Calculated properties

compound  case  theory  remark  dissociation energy at 0 K [eV]
OH⁻ + NbO fragmentation channel of gas-phase NbO(OH)⁻  -  ωB97M-V//ωB97X-D3(BJ)  not checked against measurements; a ground state's spin is unsure  4.06
gas-phase dissociation WCpH⁻ → WH⁻ + Cp  -  ωB97M-V//ωB97X-D3(BJ)  not checked against measurements  3.92
the gas-phase dissociation AlMeF2⁺ → AlMeF + F⁺  -  ωB97M-V//ωB97X-D3(BJ)  not checked against measurements  13.50
gas-phase dissociation SiF3(OEt)⁺ → SiF2(OEt)⁺ + F  -  ωB97M-V//ωB97X-D3(BJ)  not checked against measurements  3.89
gas-phase dissociation ReO(NMe2)⁺ → ReO + NMe2⁺  -  ωB97M-V//ωB97X-D3(BJ)  not checked against measurements; a ground state's spin is unsure; lacks the spin-orbit correction; the ion is taken intact, though it has a lower isomer  5.30
gas-phase dissociation Ru(allyl)2⁻ → Ru(allyl) + allyl⁻  -  ωB97M-V//ωB97X-D3(BJ)  not checked against measurements  3.70
the gas-phase dissociation HfCp(OMe)2⁺ → Hf(OMe)2 + Cp⁺  -  ωB97M-V//ωB97X-D3(BJ)  not checked against measurements  6.81
the gas-phase dissociation AlO(OH)⁺ → Al(OH) + O⁺  -  ωB97M-V//ωB97X-D3(BJ)  not checked against measurements  8.39
gas-phase dissociation InMe2(nBu)⁻ → InMe2⁻ + nBu  -  ωB97M-V//ωB97X-D3(BJ)  not checked against measurements  1.60
the gas-phase dissociation SnCl3(OMe)⁻ → SnCl3 + OCH3⁻  -  ωB97M-V//ωB97X-D3(BJ)  not checked against measurements  3.78
breakup of the free negative ion CClI⁻ into CCl⁻ and I fragments  -  ωB97M-V//ωB97X-D3(BJ)  not checked against measurements  2.59
gas-phase cleavage of the parent ion TiI3⁺ into the fragment ion TiI2⁺ and atomic I  -  ωB97M-V//ωB97X-D3(BJ)  not checked against measurements; includes a large, rough spin-orbit shift; unsure, as CCSD(T) disagrees  2.04
gas-phase dissociation MoCp2Me2⁻ → MoCp2Me⁻ + CH3  -  ωB97M-V//ωB97X-D3(BJ)  not checked against measurements  1.31
gas-phase dissociation Ru(MeCp)(NH2)⁻ → Ru(NH2)⁻ + MeCp  -  ωB97M-V//ωB97X-D3(BJ)  not checked against measurements; a ground state's spin is unsure; spin-contaminated  3.83
gas-phase dissociation MoCp(OMe)2⁺ → Mo(OMe)2 + Cp⁺  -  ωB97M-V//ωB97X-D3(BJ)  not checked against measurements; a ground state's spin is unsure  6.20
gas-phase dissociation MeSO3H⁺ → CH3SO3⁺ (rearranged) + H  parent molecule: methanesulfonic acid  ωB97M-V//ωB97X-D3(BJ)  not checked against measurements  2.32